{"formula": "PdPt3", "sg": "I4/mmm", "case": "(213) surface", "xc": "r2SCAN meta-GGA", "γ_surf [J/m^2]": 1.8}
{"formula": "SnZnSrSe4", "sg": "#40", "case": "(100) face", "xc": "r2SCAN+rVV10", "γ_surf [J/m^2]": 0.5}